DFT results

According to r2SCAN ΔSCF on r2SCAN+rVV10 geometries, a surface Mo atom (bonded to 10 Mo, and to C of the adsorbate; level with the adsorbate-free surface's top heavy atom; one of 2 alike) beside reacted GaEt3 (split into C4H10Ga (on Mo) and C2H5 (on Mo)) on clean Mo(110) (surface coverage 0.89 nm⁻²) (remark: its lab check passed, but had no case like this; other products may be lower) has a Mo 3d5/2 core-level binding energy (CLBE, Fermi-level reference, aligned to one measured peak) of 227.73 eV, a molybdenum 3d5/2 core-electron binding energy shift (ΔCEBE) from the same level in the substrate of -0.17 eV, a Mo 3d5/2 CLS in the initial-state approximation, relative to the substrate peak of -0.03 eV and a final-state term of ΔE<sub>B</sub>(Mo 3d5/2) relative to the substrate peak of -0.14 eV. At the r2SCAN meta-GGA level, 4H-SiC (space group P6₃mc) in which Ga replaces 2.08% of the C atoms (1.0×10²¹ cm⁻³) (neutral dopant in a periodic supercell, hexagonal site with 4 Si neighbors, undoped r2SCAN lattice parameters, 3m site symmetry, without SOC) (remark: not checked against measurements; another form is close in energy, and other methods may prefer it; the valence band edge is ill-defined) shows a calculated average energy above E<sub>v</sub> of the dopant-induced gap band in the majority-spin channel of 0.66 eV, a calculated lower edge of the majority-spin in-gap impurity band relative to the VBM of 0.57 eV, a calculated upper limit of the majority-spin band of impurity gap states above the valence-band maximum (VBM) of 0.77 eV, an occupancy of the majority-spin in-gap impurity band of 100 %, a percentage gallium character of the dopant-induced in-gap band in the majority spin channel of 29 % and a total projected weight on Ga's neighbors of the in-gap impurity states in the majority spin channel of 23 %. According to a mean-field microkinetic model on r2SCAN+rVV10//rev-vdW-DF2 (worse than guessing on published processes), thermal ALD of NbSi2 on Si-terminated NbSi2(10-12) from NbH3Cp2, then SiH3CH3 (doses: 10 Pa for 2 s then 100 Pa for 10 s, with 5 s purges) (remark: this model missed its lab check; the model has no sink for the precursor's carbon, so any that stays limits growth; saturation is unsure, as dense layers rebuild the surface; no growth of NbSi2, with solid SiC favoured; that may be false, as this functional puts deposition too far uphill; not yet steady) has a net Nb gain per ALD cycle at a substrate temperature of 400 °C of 0.00 atoms/nm² and a net Si gain per ALD cycle at a substrate temperature of 400 °C of 0.00 atoms/nm². According to ωB97M-V/SMD//B3LYP-D4, the first intermediate in the aqueous cleavage of the Si-O bond of Si(OSiH3)2(CH3)-OSiH3 (a cluster model of a low-k organosilicate) by water (helped by H2PO4⁻) (3 further explicit waters, etchant at 1 mol/L, associative path; at this point: adduct) has a bond order (Wiberg) of the Si–O linkage to the departing fragment of 0.70, an intrinsic atomic orbital (IAO) charge on the Si center of 1.76 e and an IAO charge q(O) of the leaving atom of -1.01 e. According to transition-state theory on HSE06-D3(BJ)//r2SCAN+rVV10, the reaction RuO4 → RuO4* (in which the surface's Si-N bond parts) at a full inhibitor layer of butanoic acid (bound by nPrCOOH + NH2* → C4H7O2* + NH3; 4.3 per nm²) on a-Si<sub>3</sub>N<sub>4</sub> with 4.3 NH<sub>2</sub>/nm² and 4.3 NH/nm² (in-plane cell area 1.16 nm², pressure of the gas 10 Pa) (remark: not checked against measurements; from a constrained structure, not a true saddle; its edge-sharing tetrahedra may be unusually reactive; its electronic state is in doubt; one patch of a glass that a learned potential made; the final products' energy is unknown; the slab has a lower form; with estimated vibrations) has a log10 of the net rate per site in s⁻¹ at 150 °C, ignoring competing reactions of -52.3, a log10 of the net rate per site in s⁻¹ at 250 °C, ignoring competing reactions of -42.1 and a log10 of the net rate per site in s⁻¹ at 350 °C, ignoring competing reactions of -35.2. At the HISS level, V_O near the a-Al<sub>2</sub>O<sub>3</sub>/a-InGa<sub>3</sub>Zn<sub>2</sub>O<sub>8</sub> interface (1.1 Å into the amorphous InGa3Zn2O8 from interface 1, total charge +2, reaction: H in the O vacancy + H on a nearby anion → the vacancy + H2) (remark: one path at one site in one model; the reactants have a lower arrangement; not checked against measurements) shows a forward activation energy of 1.24 eV and an energy change of the reaction (products minus reactants) of 0.59 eV. At the HSE06 on r2SCAN geometries level, an O atom (bonded to 3 In and 1 Zn; 3.30 Å from the defect) at interstitial H (charge -1; as a hydroxyl; nearest metals In at 2.5 Å, Zn at 2.6 Å, In at 2.7 Å, In at 2.9 Å and In at 2.9 Å) in non-crystalline In-Zn oxide of metal composition In:Zn = 2:1 (remark: such values missed their lab check; a learned potential made the glass; it may ionize in a larger cell; metals trap two of the electrons, and in HSE06 such forms are almost never as stable as charge +1; includes a lasting rearrangement of the glass) shows a ¹⁷O quadrupolar coupling constant C_Q of 2.52 MHz. At the HSE06 hybrid DFT level, Hf<sub>0.5</sub>Zr<sub>0.5</sub>O<sub>2</sub> in the monoclinic P21/c phase with cation-site fractions of 3.12% Al and 3.12% Ga and a compensating O-site vacancy fraction of 1.56% (zero pressure, one Hf<sub>15</sub>Zr<sub>15</sub>AlGaO<sub>63</sub> SQS) (remark: not checked against measurements) shows a calculated bandgap (counting any defect levels) of 5.4 eV. According to PBE0-D3(BJ) on r2SCAN+rVV10 geometries, the reaction Si-CH3 + NH3 → Si-NH2 + CH4 of one molecule with one Si-CH3 bond in amorphous hydrogenated silicon carbonitride (a-SiCN:H) containing 39 at.% hydrogen (Si<sub>36</sub>N<sub>22</sub>C<sub>28</sub>H<sub>54</sub> model) (one typical bond, r = 1.87 Å, θ(Si–C–X) = 110°/111°/113°, nearest neighbors of attacked Si: 2 N and 2 C, of leaving C: 3 H and 1 Si) (remark: the glass is a bond-switching model) has a calculated band gap E<sub>g</sub> at Γ of the pristine host (no molecule present) of 5.67 eV, a calculated reactant-state energy gap of the cell at the Gamma point (molecule alongside) of 5.62 eV, a calculated band gap E<sub>g</sub> at Γ for the transition structure of 5.40 eV and a calculated supercell band gap at Γ in the product state of 5.66 eV. At the transition-state theory on r2SCAN+rVV10 level, the reaction O-H* + Si(nPr)Cl3 → O-SiCl3* + C3H8 (first ligand exchange) on OH-covered a-SiO<sub>2</sub> with 4.1 OH nm⁻² (slab model with a 1.45 nm² lateral cell) (remark: this method missed its lab check on barriers; one patch of a glass that a learned potential made) shows a log k (base 10, s⁻¹) referenced to the adsorbed state, T = 300 °C of -5.2 and a log k (base 10, s⁻¹) referenced to the adsorbed state, T = 400 °C of -2.6. According to B3LYP-D4/C-PCM with no outer waters, C<sub>5</sub>H<sub>7</sub>O<sub>2</sub>⁻ in aqueous solution (singlet; ligand, in any protonation state: acetylacetonate) has a harmonic wavenumber of the highest-frequency mode of 3164 cm^-1. According to LAK on r2SCAN geometries, an In atom (bonded to 4 O; to 5 O without the defect; 2.89 Å from the defect) at an O vacancy (charge 0; the missing O was bonded to 1 In, 1 Ga and 2 Zn; nearest metals Ga at 1.7 Å, Zn at 1.9 Å, Zn at 2.0 Å, In at 2.9 Å and Ga at 3.2 Å) in amorphous phase of In-Ga-Zn-O with 4:2:3 cation stoichiometry (remark: such values missed their lab check, which had only other elements; a learned potential made the glass) has a C_Q (e²qQ/h) of ¹¹⁵In of 375 MHz. At the r2SCAN meta-GGA level, Al dissolved interstitially in amorphous silicon nitride SiN:H with 20% H (q = +1, ensemble mean over amorphous models, lowest-energy site in each) (remark: the glass is a bond-switching model; the guest binds to a flaw of the glass in some cells) shows a net Bader charge of Al of 2.48 e and a total spin magnetic moment of 0 μB. According to ωB97X-D3(BJ), the gas-phase addition of SiH<sub>4</sub> to MoO<sub>2</sub>Cl<sub>2</sub> to form Mo(SiH<sub>3</sub>O)(OH)Cl<sub>2</sub> has a Hirshfeld stockholder charge of the first reactant's molybdenum atom of 0.89 e, a length of the hydrogen–silicon bond that reacts in the second reactant of 1.48 Å and a BO_Mayer(H–Si) of the reacting bond in reactant 2 of 0.96. According to transition-state theory on rev-vdW-DF2//r2SCAN+rVV10, MoF6 adsorbed on amorphous MoO<sub>3</sub> with an OH density of 4.1 nm⁻², as a model of native Mo oxide (in-plane cell area 1.46 nm², pressure of the gas 10 Pa) (remark: not checked against measurements; one patch of a glass that a learned potential made) has a log10 θ<sub>mol</sub>,eq (fractional, non-reactive) at 250 °C of -12.6. According to PBEsol ΔSCF on r2SCAN+rVV10 geometries, a Cl atom (bonded to Hf; one of 4 alike) of intact adsorbed HfCl4 on AlN(10-10), with one F on each top Al and one H on each top N (surface coverage 1.08 nm⁻²) (remark: not checked against measurements) has a Cl 2p3/2 core-electron binding energy shift (ΔCEBE) relative to Cl bound to Hf in an isolated HfCl<sub>4</sub> molecule of -1.70 eV.